Simulation summary

r²SCAN predicts that bismuth zinc titanate (Bi2ZnTiO6) in I4mm, No. 107 has a spontaneous polarisation of 153 μC/cm², a switching barrier upper bound of 230 meV/atom, a polar well depth upper bound of 230 meV/atom, an ideal switching field upper bound of 34.9 MV/cm and a non-polar reference's energy above the crystal of 230 meV/atom.
r2SCAN+rVV10 gives Mo2Se3S in P-6m2 a spontaneous polarisation of 0.0 μC/cm².
r2SCAN+U gives Ba2CuMgMn2F14 in P-1, No. 2 a spontaneous polarisation of 0.0 μC/cm².
r2SCAN+rVV10 predicts that Ba2GaTiS5 in Cmc21, No. 36 has a spontaneous polarisation of 32.6 μC/cm², a switching barrier upper bound of 152 meV/atom, a polar well depth upper bound of 152 meV/atom, an ideal switching field upper bound of 73.4 MV/cm and a non-polar reference's energy above the crystal of 152 meV/atom.